Relaxed structures from a DFT study of B on Ga's site at the perfect screw dislocation in GaAs (F-43m)

They can include metastable forms and reference structures, such as a clean host or a free molecule. Learned potentials proposed many of the starting structures, and made any amorphous part.

The defect in the dipole's cell (As288BGa287, charge +2), relaxed in r2SCAN:
576
Lattice="21.2493 -19.6576 2.0034 20.655 19.6576 -2.0062 0 0 16.0337" pbc="T T T"
Ga 30.105 10.225 -0.971
As 13.839 9.343 -0.75
As 27.775 9.451 -0.755
Ga 13.834 6.889 -0.679
Ga 16.153 10.175 -0.601
Ga 23.127 10.248 -0.572
As 16.151 12.631 -0.565
Ga 25.43 13.553 -0.598
As 18.509 6.122 -0.51
As 25.48 6.126 -0.546
Ga 20.82 6.96 -0.491
As 20.81 9.416 -0.536
As 23.115 12.709 -0.512
Ga 18.46 13.471 -0.478
Ga 25.506 3.649 -0.374
Ga 18.539 3.669 -0.362
As 18.436 15.927 -0.327
Ga 20.736 16.779 -0.3
Ga 23.307 0.445 -0.044
Ga 40.722 0.397 0.025
As 20.658 19.23 -0.029
Ga 5.787 0.483 0.108
As 27.652 -0.293 0.165
Ga 29.956 0.563 0.319
As 25.703 -3.654 0.375
Ga 14.121 -2.955 0.385
As 5.686 2.924 0.385
Ga 35.976 3.608 0.434
Ga 27.99 -2.752 0.496
As 33.667 2.737 0.61
Ga 8 3.7 0.62
As 11.852 -3.883 0.693
As 8.006 6.168 0.733
As 30.396 -6.929 0.834
Ga 11.809 -6.3 0.775
Ga 31.266 6.922 0.908
As 10.331 9.409 0.979
As 31.279 9.388 0.982
As 9.458 -6.975 1.118
Ga 10.325 6.946 1.061
Ga 32.708 -6.142 1.198
As 28.915 6.188 1.217
Ga 12.662 10.176 1.207
As 32.689 -3.658 1.293
As 12.723 2.786 1.329
Ga 28.909 3.746 1.303
Ga 26.617 10.271 1.289
As 15.014 6.09 1.37
Ga 24.311 6.978 1.445
As 17.322 9.376 1.42
As 24.3 9.438 1.415
As 26.615 12.736 1.359
Ga 14.978 13.449 1.425
Ga 7.04 -2.769 1.523
Ga 15.027 3.632 1.518
As 21.992 6.152 1.519
Ga 17.328 6.92 1.471
Ga 19.635 10.212 1.469
As 19.623 12.669 1.521
Ga 21.934 13.506 1.516
As 4.739 -3.642 1.581
Ga 35.023 -2.924 1.584
As 26.651 2.635 1.615
As 10.713 -0.567 1.661
As 19.713 2.85 1.677
Ga 22.015 3.697 1.663
As 21.898 15.962 1.678
As 34.867 -0.48 1.911
Ga 12.946 0.371 1.918
B 26.608 0.447 1.859
As 17.516 -0.45 2.023
As 24.619 -0.282 1.959
Ga 2.28 0.437 2.001
Ga 19.812 0.402 1.969
Ga 37.199 0.372 2.009
As 6.956 -0.332 2.093
As 20.004 -16.809 2.297
Ga 22.306 -15.954 2.309
As 22.24 -3.64 2.28
Ga 17.573 -2.904 2.276
Ga 24.549 -2.762 2.307
As 22.283 -13.497 2.449
As 19.942 -6.966 2.445
Ga 22.255 -6.11 2.445
As 15.271 -3.751 2.405
As 37.163 2.813 2.392
Ga 4.531 3.732 2.406
Ga 17.626 -12.74 2.496
Ga 24.594 -12.659 2.52
As 17.626 -10.277 2.549
As 24.593 -10.198 2.549
Ga 19.94 -9.431 2.497
Ga 15.277 -6.209 2.543
As 15.31 -13.583 2.597
As 26.911 -6.897 2.602
As 29.265 -3.61 2.596
Ga 10.611 -2.914 2.613
Ga 26.905 -9.354 2.68
As 9.172 3.016 2.722
Ga 32.478 3.644 2.745
Ga 12.957 -9.489 2.763
As 12.965 -7.036 2.775
Ga 29.238 -6.083 2.787
As 32.476 6.105 2.841
Ga 29.989 0.619 2.899
Ga 30.11 10.239 3.036
Ga 9.074 0.61 3.066
As 11.518 6.113 3.133
As 33.916 -7.03 3.195
Ga 8.288 -6.104 3.185
Ga 11.52 3.644 3.229
As 30.135 3.012 3.261
Ga 13.836 6.918 3.333
Ga 27.783 6.99 3.268
As 13.828 9.379 3.263
As 27.783 9.449 3.263
As 8.313 -3.631 3.359
Ga 31.559 -2.902 3.36
As 25.484 6.129 3.423
Ga 16.148 10.188 3.407
Ga 23.124 10.24 3.434
As 16.141 12.645 3.444
Ga 25.426 13.544 3.402
As 18.502 6.111 3.498
Ga 20.814 6.952 3.514
As 20.807 9.409 3.471
As 23.113 12.7 3.493
Ga 18.452 13.48 3.532
As 36.215 -3.754 3.567
Ga 3.542 -2.836 3.643
As 27.746 -0.22 3.621
As 16.217 2.81 3.581
Ga 18.527 3.655 3.645
Ga 25.505 3.659 3.55
Ga 38.516 -2.908 3.693
As 23.184 2.89 3.688
As 18.422 15.937 3.685
Ga 20.724 16.786 3.714
As 38.447 -0.455 3.948
Ga 23.323 0.445 3.92
As 3.384 -0.395 3.99
As 21.025 -0.413 3.968
Ga 16.271 0.371 3.967
Ga 40.741 0.399 4
As 20.632 19.237 3.995
As 13.942 -0.479 4.068
Ga 5.651 0.44 4.072
Ga 33.859 0.369 4.058
As 23.478 -16.771 4.29
Ga 18.82 -16.001 4.33
As 18.751 -3.717 4.29
Ga 21.052 -2.863 4.256
As 31.611 -0.562 4.322
Ga 18.767 -6.174 4.442
As 25.678 -3.626 4.377
Ga 14.078 -2.926 4.391
Ga 27.936 -2.69 4.354
As 5.707 2.91 4.395
As 18.8 -13.542 4.48
As 25.76 -13.47 4.53
Ga 21.112 -12.696 4.461
As 21.107 -10.235 4.503
Ga 23.42 -9.392 4.536
As 16.459 -7.016 4.531
As 23.416 -6.929 4.474
Ga 35.979 3.631 4.459
Ga 14.145 -12.76 4.645
Ga 16.458 -9.473 4.568
Ga 25.73 -6.092 4.563
As 33.673 2.784 4.649
Ga 28.072 -12.648 4.7
As 14.147 -10.308 4.716
As 28.074 -10.195 4.705
As 11.744 -3.663 4.679
Ga 7.994 3.837 4.68
As 30.409 -6.959 4.848
Ga 11.758 -6.15 4.774
As 7.984 6.26 4.757
Ga 30.399 -9.415 4.935
Ga 31.285 6.941 4.91
As 10.335 9.419 4.991
As 31.289 9.401 4.985
As 9.45 -6.952 5.133
Ga 10.329 6.961 5.07
Ga 32.761 -6.293 5.195
As 28.965 6.163 5.239
Ga 12.662 10.186 5.25
As 32.799 -3.877 5.278
Ga 26.606 10.279 5.29
As 12.717 2.737 5.367
Ga 28.965 3.699 5.357
As 15.009 6.073 5.374
Ga 24.311 6.957 5.438
As 17.32 9.373 5.424
As 24.299 9.423 5.415
As 26.6 12.734 5.368
Ga 14.977 13.445 5.449
Ga 7.059 -2.811 5.497
Ga 15.024 3.608 5.534
As 21.99 6.151 5.524
Ga 17.324 6.913 5.479
Ga 19.635 10.211 5.475
As 19.627 12.671 5.524
Ga 21.941 13.511 5.52
As 4.745 -3.658 5.581
Ga 35.069 -2.956 5.59
As 26.649 2.925 5.598
Ga 9.038 0.558 5.674
As 19.712 2.85 5.68
Ga 22.012 3.699 5.67
As 21.91 15.97 5.678
Ga 26.737 0.484 5.784
As 35.12 -0.506 5.929
Ga 19.818 0.4 5.925
As 17.526 -0.456 5.96
As 6.83 -0.389 6.023
As 24.442 -0.374 5.978
Ga 2.272 0.437 6.047
Ga 37.365 0.374 6.014
Ga 12.85 0.33 6.132
As 20.004 -16.809 6.3
Ga 22.306 -15.96 6.311
As 22.213 -3.675 6.299
Ga 17.567 -2.906 6.267
Ga 24.514 -2.816 6.34
As 15.267 -3.756 6.383
As 37.192 2.809 6.393
Ga 4.527 3.732 6.389
As 22.286 -13.501 6.455
Ga 17.628 -12.735 6.508
Ga 24.596 -12.659 6.528
Ga 19.937 -9.436 6.508
As 19.931 -6.976 6.458
Ga 15.279 -6.212 6.536
Ga 22.241 -6.134 6.459
As 29.207 -3.612 6.541
As 15.314 -13.569 6.617
As 17.624 -10.275 6.561
As 24.59 -10.2 6.555
As 26.902 -6.915 6.604
Ga 12.962 -9.481 6.736
Ga 26.907 -9.376 6.681
As 12.961 -7.025 6.721
As 9.167 2.873 6.654
Ga 29.215 -6.076 6.766
Ga 10.609 -3.014 6.825
Ga 32.435 3.646 6.787
As 31.64 -0.589 6.919
As 32.461 6.108 6.855
Ga 30.109 10.234 7.045
As 10.696 -0.588 7.083
As 11.503 6.107 7.138
Ga 8.268 -6.111 7.205
Ga 31.546 -3.014 7.159
Ga 11.475 3.643 7.206
As 33.909 -7.02 7.265
As 30.128 2.872 7.341
Ga 13.835 6.889 7.339
Ga 27.778 7.019 7.25
As 13.839 9.344 7.268
As 27.777 9.466 7.258
As 8.27 -3.652 7.398
Ga 16.153 10.175 7.417
Ga 23.13 10.244 7.436
Ga 25.431 13.552 7.416
As 18.512 6.121 7.505
As 25.471 6.176 7.45
Ga 20.823 6.959 7.523
As 20.811 9.416 7.479
As 16.15 12.632 7.453
As 23.117 12.706 7.501
Ga 18.459 13.471 7.539
As 36.21 -3.76 7.605
Ga 3.558 -2.828 7.644
As 16.241 2.816 7.596
Ga 25.488 3.723 7.61
Ga 38.508 -2.911 7.717
As 23.18 2.89 7.693
Ga 18.539 3.667 7.654
As 18.435 15.927 7.691
Ga 20.735 16.778 7.718
As 27.783 -0.38 7.922
Ga 33.799 0.328 7.861
Ga 23.235 0.439 7.94
As 38.439 -0.462 8.019
As 3.482 -0.382 8.003
As 20.943 -0.417 7.986
Ga 16.44 0.379 7.962
Ga 40.722 0.397 8.04
As 20.655 19.229 7.988
As 14.195 -0.501 8.051
Ga 5.786 0.483 8.125
As 23.471 -16.767 8.302
Ga 18.833 -15.992 8.339
As 18.726 -3.716 8.298
Ga 21.027 -2.868 8.266
Ga 29.986 0.557 8.322
As 25.705 -3.648 8.395
Ga 14.123 -2.953 8.399
As 5.685 2.925 8.402
As 18.808 -13.538 8.487
As 25.762 -13.467 8.541
Ga 21.116 -12.696 8.467
As 21.109 -10.239 8.51
Ga 23.42 -9.4 8.546
As 16.442 -7.012 8.541
As 23.413 -6.942 8.485
Ga 18.753 -6.175 8.451
Ga 28.019 -2.799 8.467
Ga 35.978 3.607 8.451
Ga 16.447 -9.471 8.579
Ga 25.725 -6.103 8.571
As 33.672 2.733 8.624
Ga 8 3.701 8.637
Ga 14.132 -12.746 8.658
Ga 28.069 -12.625 8.743
As 14.126 -10.283 8.725
As 28.074 -10.173 8.729
As 11.854 -3.879 8.709
As 30.396 -6.927 8.844
Ga 11.812 -6.296 8.79
As 8.005 6.169 8.75
Ga 30.404 -9.395 8.943
Ga 31.291 6.958 8.925
As 10.327 9.416 8.999
As 31.293 9.415 9
As 9.46 -6.968 9.134
Ga 10.323 6.952 9.079
Ga 32.707 -6.142 9.214
As 28.944 6.257 9.234
Ga 12.661 10.177 9.225
As 32.69 -3.658 9.306
As 12.725 2.786 9.346
Ga 28.959 3.837 9.313
Ga 26.618 10.277 9.306
As 15.016 6.09 9.387
As 17.324 9.375 9.437
As 24.299 9.449 9.432
As 26.617 12.74 9.376
Ga 14.976 13.449 9.444
Ga 7.041 -2.769 9.539
Ga 15.029 3.631 9.536
As 21.993 6.154 9.536
Ga 17.331 6.918 9.488
Ga 24.305 6.993 9.463
Ga 19.637 10.212 9.486
As 19.624 12.668 9.538
Ga 21.937 13.502 9.532
As 4.739 -3.642 9.597
Ga 35.024 -2.926 9.599
As 26.672 2.907 9.601
As 10.718 -0.565 9.678
As 19.713 2.85 9.694
Ga 22.014 3.698 9.682
As 21.899 15.959 9.694
As 34.881 -0.482 9.927
Ga 12.954 0.371 9.935
Ga 26.616 0.44 9.908
As 17.508 -0.451 10.038
As 24.349 -0.394 9.992
Ga 2.277 0.436 10.019
Ga 19.799 0.403 9.985
Ga 37.208 0.371 10.025
As 6.957 -0.331 10.109
As 20.004 -16.809 10.313
Ga 22.306 -15.954 10.325
As 22.2 -3.688 10.301
Ga 17.571 -2.904 10.293
Ga 24.5 -2.837 10.337
As 15.27 -3.748 10.421
As 37.166 2.812 10.409
Ga 4.531 3.733 10.423
As 22.283 -13.498 10.466
Ga 17.624 -12.745 10.513
Ga 24.593 -12.659 10.536
Ga 19.932 -9.445 10.514
As 19.923 -6.985 10.462
Ga 22.232 -6.144 10.464
As 15.309 -13.585 10.614
As 17.62 -10.284 10.565
As 24.592 -10.198 10.566
As 26.91 -6.896 10.619
Ga 15.28 -6.205 10.559
As 29.26 -3.612 10.617
Ga 10.613 -2.912 10.63
Ga 26.904 -9.353 10.696
As 9.173 3.017 10.738
Ga 12.967 -9.475 10.779
As 12.97 -7.025 10.791
Ga 29.238 -6.082 10.797
Ga 32.479 3.637 10.761
Ga 30.017 0.608 10.929
As 32.478 6.102 10.856
Ga 9.076 0.61 11.082
As 11.518 6.114 11.149
Ga 30.114 10.248 11.056
As 33.913 -7.029 11.213
Ga 8.29 -6.1 11.202
Ga 11.52 3.645 11.246
As 30.13 3.011 11.272
Ga 13.837 6.918 11.349
Ga 27.785 7.009 11.294
As 13.828 9.379 11.279
As 27.784 9.465 11.284
As 8.314 -3.628 11.376
Ga 31.558 -2.908 11.372
Ga 16.149 10.187 11.424
Ga 25.427 13.543 11.421
As 18.505 6.11 11.516
As 25.472 6.182 11.462
Ga 20.816 6.953 11.532
As 20.808 9.409 11.489
Ga 23.126 10.237 11.458
As 16.141 12.644 11.461
As 23.115 12.698 11.513
Ga 18.452 13.479 11.549
As 36.213 -3.754 11.586
As 16.22 2.81 11.601
Ga 25.492 3.728 11.588
Ga 38.514 -2.909 11.712
Ga 3.543 -2.838 11.66
As 23.188 2.888 11.702
Ga 18.53 3.653 11.666
As 18.422 15.936 11.702
Ga 20.724 16.784 11.73
As 27.904 -0.32 11.929
As 38.444 -0.456 11.971
As 3.384 -0.396 12.007
As 20.968 -0.422 12.011
Ga 16.277 0.371 11.991
Ga 23.244 0.439 11.979
Ga 40.738 0.398 12.02
As 20.632 19.236 12.013
As 13.947 -0.478 12.088
Ga 5.652 0.439 12.088
Ga 33.889 0.367 12.079
As 23.478 -16.771 12.307
Ga 18.821 -16.002 12.348
As 18.74 -3.724 12.31
Ga 21.039 -2.873 12.279
As 31.652 -0.566 12.332
As 25.694 -3.633 12.4
Ga 14.08 -2.925 12.409
As 5.707 2.91 12.412
As 18.8 -13.543 12.498
As 25.76 -13.469 12.547
Ga 21.111 -12.698 12.479
As 21.105 -10.239 12.52
As 16.454 -7.019 12.549
As 23.411 -6.937 12.491
Ga 18.761 -6.18 12.461
Ga 27.993 -2.756 12.462
Ga 35.981 3.631 12.476
Ga 16.457 -9.476 12.586
Ga 23.418 -9.398 12.555
Ga 25.724 -6.093 12.579
Ga 14.146 -12.762 12.663
Ga 28.072 -12.647 12.717
As 14.146 -10.31 12.733
As 28.073 -10.192 12.722
As 11.746 -3.66 12.697
As 33.677 2.781 12.665
Ga 7.994 3.837 12.697
Ga 11.761 -6.146 12.792
As 7.984 6.26 12.773
As 30.399 -6.942 12.874
Ga 31.283 6.937 12.925
Ga 30.394 -9.403 12.955
As 10.333 9.422 13.007
As 31.288 9.398 13.002
Ga 10.329 6.963 13.085
As 9.451 -6.945 13.152
Ga 32.757 -6.293 13.215
As 32.795 -3.878 13.295
As 28.962 6.159 13.256
Ga 12.662 10.186 13.266
Ga 26.605 10.279 13.315
As 12.717 2.736 13.384
Ga 28.959 3.694 13.37
As 15.009 6.073 13.391
As 17.321 9.373 13.44
As 24.297 9.426 13.449
As 26.6 12.734 13.389
Ga 7.06 -2.812 13.514
As 21.988 6.153 13.546
Ga 17.324 6.913 13.496
Ga 24.308 6.961 13.489
Ga 19.635 10.211 13.493
As 19.628 12.67 13.541
Ga 14.977 13.445 13.466
Ga 21.941 13.511 13.538
As 4.745 -3.658 13.598
Ga 35.065 -2.957 13.609
As 26.645 2.917 13.611
Ga 15.024 3.607 13.552
Ga 9.039 0.558 13.689
As 19.716 2.849 13.702
Ga 22.016 3.701 13.685
As 21.911 15.97 13.695
Ga 26.738 0.485 13.948
As 17.524 -0.456 13.996
As 35.116 -0.509 13.965
As 6.831 -0.389 14.039
As 24.441 -0.38 13.995
Ga 19.814 0.4 13.98
Ga 37.362 0.372 14.042
Ga 2.272 0.436 14.064
Ga 12.851 0.33 14.151
As 20.004 -16.81 14.318
Ga 22.305 -15.961 14.329
As 22.211 -3.678 14.317
Ga 17.567 -2.907 14.29
As 15.267 -3.757 14.404
Ga 24.513 -2.824 14.353
As 37.191 2.809 14.411
Ga 4.528 3.731 14.406
As 22.286 -13.502 14.473
Ga 17.628 -12.735 14.525
Ga 24.596 -12.659 14.546
Ga 19.936 -9.437 14.525
As 19.929 -6.978 14.475
Ga 22.239 -6.136 14.475
As 15.315 -13.569 14.635
As 17.624 -10.276 14.58
As 24.589 -10.202 14.574
As 26.897 -6.917 14.621
Ga 15.278 -6.213 14.556
As 29.201 -3.598 14.619
Ga 26.906 -9.378 14.699
As 12.961 -7.027 14.74
As 9.167 2.872 14.67
Ga 12.961 -9.483 14.754
Ga 29.205 -6.071 14.805
Ga 10.609 -3.015 14.843
Ga 32.43 3.638 14.802
As 31.604 -0.587 14.93
As 32.456 6.1 14.871
As 10.695 -0.588 15.1
Ga 8.268 -6.111 15.225
Ga 31.555 -3.011 15.181
Ga 11.475 3.642 15.221
As 11.503 6.106 15.152
As 33.908 -7.02 15.283
As 30.119 2.858 15.35
Ga 27.771 7.002 15.273
As 8.27 -3.652 15.417
As 36.209 -3.76 15.623
As 16.241 2.816 15.615
Ga 38.507 -2.911 15.735
Ga 3.559 -2.829 15.661
As 23.18 2.886 15.708
Ga 33.771 0.332 15.884
As 38.44 -0.463 16.042
As 3.483 -0.383 16.019
As 20.994 -0.408 16.027
Ga 16.433 0.379 15.99
As 14.191 -0.503 16.073
As 23.471 -16.768 16.319
As 18.734 -3.712 16.317
Ga 21.036 -2.859 16.287
Ga 18.833 -15.992 16.357
As 18.808 -13.537 16.505
Ga 21.116 -12.696 16.485
As 21.109 -10.238 16.528
As 23.412 -6.94 16.501
Ga 18.757 -6.171 16.47
As 25.762 -13.468 16.559
Ga 16.447 -9.471 16.597
Ga 23.419 -9.398 16.565
As 16.444 -7.011 16.56
Ga 25.723 -6.107 16.588
Ga 14.128 -12.75 16.676
As 14.125 -10.286 16.743
As 28.074 -10.175 16.747
Ga 28.069 -12.626 16.761
Ga 30.404 -9.397 16.962
